Simulation summary

[Ti(NH<sub>2</sub>O)(OH)(H<sub>2</sub>O)<sub>4</sub>]²⁺ dissolved in water, distorted pentagonal bipyramidal, singlet, ligand bound by 1 O on N and 1 amine N; ligand, in any protonation state: hydroxylamine by B3LYP-D4/C-PCM with no outer waters -> bond length from Ti to the ligand's O on N 1.884 Å, Ti–N_amine bond distance 2.054 Å, Ti–O<sub>OH</sub> distance 1.787 Å, distance from Ti to the nearest coordinated water oxygen 2.099 Å, maximum Ti–O(water) bond length 2.158 Å